First-principles data

Formula, Symmetry, System, Functional, Remark, Top optical phonon [cm⁻¹]
CrMn2Ni, Fm-3m, +1.2% biaxial strain in the (001) plane, DFT (PBEsol), doubtful; without LO-TO splitting, 260